MACE-MPA-0 (machine-learned potential) run on Y3SbO6 (R-3) (remark: without LO-TO splitting) finished: highest-frequency Γ mode without LO–TO splitting = 504 cm⁻¹
PET-MAD-S 1.6+D3(BJ) (machine-learned potential) run on BClBrI (P21/m) finished: frequency of the lowest Γ-point optical mode (negative values denote imaginary frequencies) = 17.27 cm⁻¹
PET-OMAD-S (machine-learned potential) run on In4ZnS3 (P2/c) finished: heat of formation = -0.32 eV per atom
EAM (force field) run on TaPt6Ni2 (C2/m) (remark: without LO-TO splitting) finished: highest-frequency Γ mode without LO–TO splitting = 203 cm⁻¹
DFT-LDA run on TaCuTe5 (Cmcm) (remark: doubtful) finished: density of electronic states g(E) within roughly 0.4 eV on either side of the Fermi level = 0.402 states/eV per atom
GGA-PBEsol run on Ta7Co (Pm-3) finished: frequency of the lowest Γ-point optical mode (negative values denote imaginary frequencies) = 84.08 cm⁻¹
r²SCAN run on Fe7Co9 (I4/mmm) finished: density of electronic states g(E) within roughly 0.4 eV on either side of the Fermi level = 1.075 states/eV per atom, spin polarization around the Fermi energy = 15.98 %, maximum atom-resolved spin moment = 2.842 Bohr magnetons
HSE run on MgHf3Pt2 (P4/mmm) finished: density of electronic states g(E) within roughly 0.2 eV on either side of the Fermi level = 0.544 states/eV per atom
HSE12s run on Fe3RhSi4 (R3) finished: magnetic moment per atom = 0.88 μB/atom
PET-OMAD-S (machine-learned potential) run on Ta4AlPb (I422) (remark: without LO-TO splitting) finished: highest-frequency Γ mode without LO–TO splitting = 410 cm⁻¹
PBEsol+SOC run on CoNi2Ge (P4/mmm) finished: density of electronic states g(E) within roughly 0.2 eV on either side of the Fermi level = 0.932 states/eV per atom, maximum atom-resolved spin moment = 0.626 Bohr magnetons, highest atom-resolved orbital moment mL in absolute value = 0.049 Bohr magnetons
rSCAN run on Mg4HgPbSe4Te2 (Cm), +1.5% biaxial strain in the (010) plane finished: electron effective mass = 0.25 m₀
HSE run on CaMnSb2 (P4/nmm), +3% biaxial strain in the (001) plane, other dimensions held finished: maximum atom-resolved spin moment = 4.325 Bohr magnetons
GGA-PBEsol run on CrPd3Rh5 (Imm2) finished: heat of formation = 0.00 eV per atom
HSE run on Cs2AuH5 (I4mm), -2% biaxial strain in the (001) plane finished: calculated VBM–CBM gap = 2.28 eV
GGA-PBEsol run on MgZnO2 (I-42d) (remark: without LO-TO splitting) finished: highest-frequency Γ mode without LO–TO splitting = 546 cm⁻¹